Calculated properties

Within r²SCAN+rVV10, Tl2MnGeTe4 (space group I-42m) (face: (1 1 2)) is found to have an area-weighted mean surface energy from the Wulff construction of 0.37 J m-2, a relative area of the most exposed facet family in the Wulff construction of 33 %, a flatness of the minimum-surface-energy crystal shape of 1, an elongation of the equilibrium crystal shape of 1.81, a Wulff shape sphericity Ψ of 0.92 and an energy of formation for a particle 5 nanometres in size of -0.243 eV/atom.

Within r2SCAN meta-GGA, B2 CoGa is found to have an area-weighted mean surface energy from the Wulff construction of 1.602 J m-2, a flatness of the minimum-surface-energy crystal shape of 1, an elongation of the equilibrium crystal shape of 1, a Wulff shape sphericity Ψ of 0.91 and an energy of formation for a particle 5 nanometres in size of -0.035 eV/atom.

Within r2SCAN meta-GGA, O2Zr (space group Pbcn, orthorhombic) is found to have an area-weighted mean surface energy from the Wulff construction of 1.392 J m-2, a flatness of the minimum-surface-energy crystal shape of 1.06, an elongation of the equilibrium crystal shape of 1.04, a Wulff shape sphericity Ψ of 0.96 and an energy of formation for a particle 5 nanometres in size of -3.565 eV/atom. As measured, O2Zr (monoclinic, P21/c) has a mean surface energy of 1.9 J/m² (surface enthalpy, derived from calorimetric data).

RhSbSr (space group Pnma, orthorhombic) was studied in r²SCAN+rVV10, where its area-weighted mean surface energy from the Wulff construction equals 0.799 J m-2, its relative area of the most exposed facet family in the Wulff construction equals 49 %, its flatness of the minimum-surface-energy crystal shape equals 1.04, its elongation of the equilibrium crystal shape equals 1.25, its Wulff shape sphericity Ψ equals 0.91 and its energy of formation for a particle 5 nanometres in size equals -0.668 eV/atom.

GaNi2O4 (space group Fd-3m, cubic) was studied in GGA-PBEsol, where its area-weighted mean surface energy from the Wulff construction equals 1.251 J m-2, its flatness of the minimum-surface-energy crystal shape equals 1, its elongation of the equilibrium crystal shape equals 1, its Wulff shape sphericity Ψ equals 0.95 and its energy of formation for a particle 5 nanometres in size equals -1.075 eV/atom.

Within GGA-PBEsol, Cu4YZn2 (space group I4/mmm, tetragonal) is found to have an area-weighted mean surface energy from the Wulff construction of 1.517 J m-2, a relative area of the most exposed facet family in the Wulff construction of 29 %, a flatness of the minimum-surface-energy crystal shape of 1, an elongation of the equilibrium crystal shape of 1, a Wulff shape sphericity Ψ of 0.97 and an energy of formation for a particle 5 nanometres in size of -0.067 eV/atom.

Within r2SCAN meta-GGA, LaO4Ta (space group C2/c, monoclinic) is found to have an area-weighted mean surface energy from the Wulff construction of 0.951 J m-2, a relative area of the most exposed facet family in the Wulff construction of 29 %, a flatness of the minimum-surface-energy crystal shape of 1.46, an elongation of the equilibrium crystal shape of 1.06, a Wulff shape sphericity Ψ of 0.91 and an energy of formation for a particle 5 nanometres in size of -3.409 eV/atom.

Within r2SCAN meta-GGA, SrSc2O4 (space group Pnma) is found to have an area-weighted mean surface energy from the Wulff construction of 1.34 J m-2, a relative area of the most exposed facet family in the Wulff construction of 35 %, a flatness of the minimum-surface-energy crystal shape of 1.01, an elongation of the equilibrium crystal shape of 1.1, a Wulff shape sphericity Ψ of 0.941 and an energy of formation for a particle 5 nanometres in size of -3.514 eV/atom.